rutile GeO2 (P42/mnm) doped with W on 4.17% of the Ge sites (1.5×10²¹ cm⁻³) (neutral-dopant supercell, cell held at the pristine r2SCAN lattice, point symmetry mmm at the site, spin-orbit coupling omitted) was studied in DFT (r2SCAN) (remark: not checked against measurements; another form is close in energy, and other methods may prefer it; dopant states pin the Fermi level, so the carrier count is an estimate), where its mean energy of the second-lowest majority-spin W d level in the conduction band (above the valence band edge) equals 3.64 eV, its bottom of the second-lowest majority-spin W d level in the conduction band (above the valence band edge) equals 3.62 eV, its top of the second-lowest majority-spin W d level in the conduction band (above the valence band edge) equals 3.67 eV, its filling of the second-lowest majority-spin W d level in the conduction band equals 0.0 % and its share on W of the second-lowest majority-spin W d level in the conduction band equals 76 %.